GGA-PBE run on strontium nitride fluoride (R3̄m), (112̄0)-oriented surface, slab thickness = 7.6 Å finished: mean distance to the nearest neighbour = 2.445 Å, distance between the film's outermost nuclei = 5.601 Å, shortest distance between two atoms = 2.408 Å
GGA-PBE run on titanium monosilicide (Cmmm), (100)-oriented surface, slab thickness = 7.3 Å finished: mean distance to the nearest neighbour = 2.631 Å, distance between the film's outermost nuclei = 5.498 Å, shortest distance between two atoms = 2.597 Å
r²SCAN run on beta-tungsten disilicide, (0001)-oriented surface, slab thickness = 6.6 Å finished: mean distance to the nearest neighbour = 2.515 Å, distance between the film's outermost nuclei = 4.538 Å, shortest distance between two atoms = 2.438 Å
PBE+D3(BJ) run on ReSSe (P3̄m1), two-dimensional structure, 1-layer-thick film finished: mean distance to the nearest neighbour = 2.445 Å, height between the outermost atoms = 3.458 Å, lattice constant a = 3.088 Å
GGA-PBE run on ScNbSi2 (Pmn21), (100) surface, 3.7 Å film finished: mean distance to the nearest neighbour = 2.532 Å, distance between the film's outermost nuclei = 2.241 Å, shortest distance between two atoms = 2.421 Å
GGA-PBEsol run on CoAg (P-6m2), (11-20) surface, 4.0 Å film finished: mean distance to the nearest neighbour = 2.432 Å, distance between the film's outermost nuclei = 2.879 Å, shortest distance between two atoms = 2.080 Å
GGA-PBE run on NiSnAs₂ (R3m), (112̄0)-oriented surface, slab thickness = 6.0 Å finished: mean distance to the nearest neighbour = 2.361 Å, distance between the film's outermost nuclei = 4.872 Å, shortest distance between two atoms = 2.208 Å
GGA-PBE run on alpha-Bi₂Pd, (001)-oriented surface, slab thickness = 11.2 Å finished: mean distance to the nearest neighbour = 2.837 Å, distance between the film's outermost nuclei = 8.892 Å, shortest distance between two atoms = 2.806 Å